Computed values

PBEsol on HSE06 geometries run on diamond-cubic Ge (Fd-3m), interstitial Ti, at the measured lattice, charge +2, spin 1, about C3v symmetry, nucleus: Ge with 4 Ge at 2.44 to 2.45 Å, 6.19 Å from the atom with the most spin, mean of 6 alike finished: atomic spin population (Voronoi partitioning) = 0.004 electrons
DD-r2SCAN run on GaAs (gallium arsenide), vacancy–Sn complex (V_{Ga}–Sn_{Ga}), charge-state-specific ground-state geometry finished: relaxation volume of the defect with charge 0 = -1.6 Å3, lowest (most negative or least positive) strain derivative of the formation energy among defect orientations, (001) biaxial tension, q = 0 = -18 meV/%, upper bound over defect orientations of the formation energy change per unit tensile biaxial strain in the (001) plane, defect charge 0 = 32 meV/%, minimum ∂E_form/∂ε over orientations, uniaxial tension along [110] with lateral relaxation, charge state 0 = -32 meV/%, strain derivative of the defect formation energy for uniaxial stress along [110] (tensile strain positive), charge state 0, maximum over defect orientations = 27 meV/%